First-principles data

crystal  symmetry  system  functional  remark  result
half-Heusler GeNiZr  -  -1.5% (001) biaxial strain  SG4  without LO-TO splitting  highest optical phonon frequency at Γ 265 cm-1
Mg2ScSn  P4/mmm  -  PBEsol  -  elastic Debye temperature θD 390.2 K